DFT (r2SCAN) run on BaIr (R-3m, #166) finished: a = 4.389 Å, c = 27.20 Å, crystal density = 7.238 g/cm^3, mean nearest-neighbour distance = 2.915 Å
DFT (r2SCAN) run on GdTeSe2O (P4/nmm, #129) finished: net spin moment = 1.40 μB/atom